monoclinic ZrO2 [P21/c], Nb on Zr's site next to Sr on Zr's site by HSE06 hybrid DFT (remark: the host may rearrange around Nb_Zr–Sr_Zr(+2); a lower state of Nb_Zr–Sr_Zr(+2) may be missing; the host may rearrange around Nb_Zr–Sr_Zr(+1)) -> (+2/+1) thermodynamic transition level above the valence band edge 0.65 eV, (+2/+1) thermodynamic transition level below the conduction band edge 4.56 eV
Zn3(AsO4)2 [#14], Co substitutional on Zn, Wyckoff position 2a (0, 0, 0) by r2SCAN with HSE06 band edges (remark: further charges may be stable) -> (+1/0) thermodynamic transition level above the valence band edge 1.66 eV, donor ionization energy (+1/0) 2.72 eV
Mg3Al14O24 [#8], Be substitutional on Al, Wyckoff position 2a (0.67, 0, 0.67) by HSE06 hybrid DFT (remark: further charges may be stable) -> acceptor ionization energy (0/−1) 1.06 eV, (0/−1) thermodynamic transition level below the conduction band edge 5.37 eV
M-YNbO4, O interstitial by r2SCAN with HSE06 band edges -> (+2/+1) thermodynamic transition level above the valence band edge 0.57 eV, (+2/+1) thermodynamic transition level below the conduction band edge 4.67 eV, (+1/0) thermodynamic transition level above the valence band edge 0.90 eV, donor ionization energy (+1/0) 4.34 eV, (0/−2) thermodynamic transition level above the valence band edge 2.72 eV, (0/−2) thermodynamic transition level below the conduction band edge 2.52 eV